Computed values

compound  case  method  remark  thermodynamic energy threshold E_thr at 0 K [eV]
gas-phase dissociative electron attachment e⁻ + CrCpF → CrF⁻ + Cp  -  PBE0-D3(BJ)//ωB97X-D3(BJ)  not checked against measurements  2.35
gas-phase dissociative electron attachment e⁻ + Ni(dmae)2 → Ni(dmae) + dmae⁻  dmae: 2-dimethylaminoethoxo  r2SCAN-D4//ωB97X-D3(BJ)  not checked against measurements  2.95